DFT results

r²SCAN predicts that Heusler Ir2MnAl has a maximum magnetic moment on an individual atom of 3.77 μ_B, a saturation magnetic polarisation Js of 0.00 T, a magnitude of the spin polarisation P at the Fermi energy of 0.0 % and a lowest energy among non-FM spin configurations, referenced to FM of -31 meV per magnetic atom. Experiment gives NaFeO2 (phase not stated) a density of 4.05 g/cm³. r2SCAN+U gives alpha-NaFeO2 (space group R-3m) a density of 4.33 g cm⁻³ and a decomposition energy ΔEd (compound minus competing phases) of -53 meV per atom. isotropic Eliashberg theory in PBEsol predicts that TiAs (space group Fm-3m, cubic) has an isotropic Eliashberg Tc of 5.3 K. r²SCAN gives cubic perovskite CaCoH3 a maximum phonon frequency ω_max at the Gamma point (no NAC) of 1374 1/cm, a lowest optic-mode frequency ω_opt,min of 202 1/cm and a frequency of H vibrating in phase with its periodic images of 1031 1/cm.